Calculated properties

crystal	space group	functional	remark	ΔH<sub>f</sub> [eV atom⁻¹]
Cu2AgAl3S6	C2	PBEsol	-	-0.8
Y2HfP3	P-3m1	AM05	-	-1.5
Ga<sub>2</sub>Na<sub>2</sub>TeSe<sub>3</sub>	C2, #5	SevenNet-0 (machine-learned potential)	-	-0.8
Cd<sub>6</sub>STe<sub>5</sub>	P-3m1, #164	optB86b-vdW	doubtful: it includes the strain energy of another functional's geometry	-0.3
In<sub>5</sub>As<sub>4</sub>Sb	Imm2, #44	r²SCAN+D3(BJ)	-	-0.3
Be<sub>4</sub>Te<sub>3</sub>O	P-43m, #215	r²SCAN+rVV10	-	-0.7
VAl	Cmcm	PBEsol	-	-0.1
Mo<sub>2</sub>TiNb<sub>2</sub>	I4/mmm, #139	HSE06	doubtful: it includes the strain energy of another functional's geometry	0.0
Zn<sub>3</sub>Au<sub>2</sub>La	P6/mmm, #191	SevenNet-l3i5 (machine-learned potential)	-	-0.5
AuPdSc<sub>2</sub>	P4/mmm, #123	vdW-DF-cx	-	-0.9
Y<sub>2</sub>Zn<sub>3</sub>MgSi<sub>4</sub>	Fmmm, #69	PET-MAD-S 1.6 (machine-learned potential)	-	-0.4
MnTa<sub>2</sub>	I4/mmm, #139	PET-OMat-S (machine-learned potential)	-	-0.2